Task: estimate the transition-state theory on ωB97M-V//r2SCAN+rVV10 result for the reaction [C4H10O3P]H* + Ru(EtCp)2 → [C4H10O3P]Ru(EtCp)* + EtCpH (Ru(EtCp)2 = bis(ethylcyclopentadienyl)ruthenium) at a full inhibitor layer of butylphosphonic acid (bound by BuPO3H2 + OH* → PC4H10O3* + H2O; 4.5 per nm²) on m-ZrO2(-111) hydroxylated with 4.5 bridging OH nm⁻² (1.33 nm² cell, gas at 10 Pa) (remark: not checked against measurements; the reference layer relaxed to a lower form; with estimated vibrations).
Answer: log10 of the rate coefficient for desorption of the gaseous product in s⁻¹ at 250 °C 10.1